{"compound": "Pt8Zn2Ge", "space_group": "C2/m", "method": "r²SCAN", "formation energy [eV per atom]": -0.29}
{"compound": "La2AgSi3", "space_group": "Fmmm", "method": "r²SCAN", "electrons per atom (filled shells, Si 3p)": 2.9, "band centre from the Fermi level (filled shells, Si 3p) [eV]": -3.22}
{"compound": "catamarcaite Cu6GeWS8", "method": "r²SCAN", "bulk over shear modulus": 2.32, "longitudinal sound speed [km/s]": 4.61, "transverse sound speed [km/s]": 2.41, "mean sound speed [km/s]": 2.70, "Debye temperature [K]": 302, "minimum lattice thermal conductivity [W/(m K)]": 0.74}
{"compound": "CuOsBr6", "space_group": "C2/m", "method": "r2SCAN+rVV10", "energy above hull [meV/atom]": 17, "cohesive energy [eV/atom]": 2.98, "density [g/cm³]": 5.66, "formation energy with spin-orbit coupling [eV/atom]": -0.282}
{"compound": "La6PTe5", "space_group": "C2/m", "method": "r2SCAN+rVV10", "elastic constant (C44) [GPa]": 49.8, "elastic constant (C55) [GPa]": 49.7, "elastic constant (C66) [GPa]": 32.3, "elastic constant (C15) [GPa]": -23.3, "elastic constant (C25) [GPa]": 23.9, "elastic constant (C35) [GPa]": 0.6}
{"compound": "simple cubic Bi", "method": "r2SCAN+rVV10", "formation energy [eV per atom]": 0.05}
{"compound": "PbInClF2", "space_group": "P21/m", "method": "r2SCAN+rVV10", "volume [Å³ per atom]": 22.9}
{"compound": "CaPd5Au2", "space_group": "I4/mmm", "method": "r²SCAN", "resistivity times mean free path along worst axis [×10⁻¹⁶ Ω m²]": 16.2}